Calculated properties

- Ga$_{4}$VO$_{8}$ (C2/m): r2SCAN+rVV10 maximum local spin moment 0.864 μ_B
- CaRuO3, (001) film, about 8 Å thick, with Se for the outermost O: HSE03 maximum local spin moment 1.080 μ_B
- tavorite LiFeSO$_{4}$F (P$\bar{1}$): SOGGA maximum local spin moment 3.597 μ_B
- La2CoNiO6 (R-3): r2SCAN+rVV10 maximum local spin moment 1.462 μ_B
- DyTaO4 (P2/c), (010) surface, 5.4 Å film: r²SCAN (remark: not the ground state) maximum local spin moment 4.884 μ_B
- Y$_{2}$O$_{2}$BrI (P4mm), Se$_{Br}$, 1-in-4 replacement: r2SCAN+rVV10 (remark: doubtful: differences from other cells or methods may come from unequal k-meshes, smearings or other settings) maximum local spin moment 0.714 μ_B
- alpha-AgGaO2 (R-3m), Mo substituting for Ga, 1 in 7: GGA-PBEsol (remark: doubtful: two programs disagree under PBEsol) maximum local spin moment 2.223 μ_B
- InAlPAs (Pmm2), V$_{Al}^{0}$ (next to 4 As), calculated in a cell of 32 atoms: GGA-PBEsol maximum local spin moment 0.093 μ_B
- Ba$_{2}$CrO$_{3}$F (P4/nmm), (100) facet, t$_{film}$ = 9.8 Å: r²SCAN maximum local spin moment 2.463 μ_B
- Li6CoO4 (P42/nmc): PBEsol+SOC maximum local spin moment 2.416 μ_B, magnitude of the largest atomic orbital magnetic moment 0.189 μ_B
- copper(II) metasilicate (Pmma): r2SCAN+rVV10 (remark: not the ground state) maximum local spin moment 0.723 μ_B
- USbSe (P4/nmm): HSEsol maximum local spin moment 2.730 μ_B [observed: ordered moment = 1.5 μB (ZrSiS type, for U)]
- NaH$_{3}$O$_{2}$ (Pbca), V$_{H}^{0}$ (site 3 of 3), calculated in a cell of 48 atoms: LC-ωPBE (remark: doubtful: differences from other cells or methods may come from unequal k-meshes, smearings or other settings) maximum local spin moment 0.319 μ_B
- MnC2O6 (R-3), sheet, 4 layers: r²SCAN maximum local spin moment 2.694 μ_B
- americium trichloride (P6$_{3}$/m), (0001) facet, t$_{film}$ = 4.1 Å: r²SCAN maximum local spin moment 6.031 μ_B
- LuH$_{2}$O$_{2}$Cl (Pnma), P$_{O}$ (site 1 of 2), 1-in-16 replacement: HSE (remark: doubtful: the result may have an error that comes from the set-up or the analysis) maximum local spin moment 0.106 μ_B
- ilmenite lithium metaniobate, Er$_{Nb}$, 1-in-8 replacement: GGA-PBEsol maximum local spin moment 3.142 μ_B
- 1T-vanadium(IV) sulfide: HSE06+D3(BJ) maximum local spin moment 1.262 μ_B
- indium orthovanadate-I, C$_{O}$ (site 4 of 5), 1-in-16 replacement: HISS (remark: doubtful: differences from other cells or methods may come from unequal k-meshes, smearings or other settings) maximum local spin moment 0.981 μ_B
- RbUAuTe$_{3}$ (Cmcm), (110) facet, t$_{film}$ = 12.5 Å: GGA-PBEsol maximum local spin moment 2.076 μ_B
- Mn$_{2}$CrGeS$_{6}$ (R3), Cr$_{Mn}^{0}$ (site 1 of 2), calculated in a cell of 30 atoms: HSE maximum local spin moment 3.772 μ_B
- BaSr$_{2}$Mn$_{2}$Si$_{4}$O$_{14}$ (C2): HSE maximum local spin moment 3.800 μ_B
- BaMoF6 (R-3m), (11-20) surface, 3.7 Å film: PBEsol+SOC maximum local spin moment 1.658 μ_B
- cupric molybdate-III, (001) facet, t$_{film}$ = 17.4 Å: GGA-PBEsol (remark: not the ground state; doubtful: two programs disagree under PBEsol) maximum local spin moment 0.523 μ_B
- LaNiO$_{6}$At (P312), H$_{i}^{0}$, calculated in a cell of 27 atoms: SCAN0 (remark: doubtful: differences from other cells or methods may come from unequal k-meshes, smearings or other settings) maximum local spin moment 0.342 μ_B
- CsAgRuBr5Cl (P1): GGA-PBEsol maximum local spin moment 1.145 μ_B, energy relative to the composition-weighted average of CsAgRuCl$_{6}$ and CsAgRuBr$_{6}$ in their P312 forms -0.687 meV atom⁻¹
- V$_{2}$CdBr$_{6}$, isolated sheet: r2SCAN+D3(BJ) maximum local spin moment 2.714 μ_B
- Li2UN2 (P-3m1), (11-20) surface, 3.4 Å film: r²SCAN maximum local spin moment 1.345 μ_B
- Sr3Ta2O8 (R-3m), neutral Sr vacancy (4-fold site), 52-atom cell: r²SCAN (remark: doubtful: the cell's symmetry or starting geometry may have kept it from a lower structure) maximum local spin moment 0.432 μ_B
- Mn$_{2}$Cr$_{3}$FeO$_{8}$ (R$\bar{3}$m): MS0 maximum local spin moment 4.349 μ_B
- aluminum orthoniobate (C2/c), Nb$_{Al}^{0}$, calculated in a cell of 24 atoms: r²SCAN (remark: doubtful: the result may have an error that comes from the set-up or the analysis) maximum local spin moment 0.369 μ_B
- CrGaSe$_{3}$ (Cmc2$_{1}$): r²SCAN maximum local spin moment 3.150 μ_B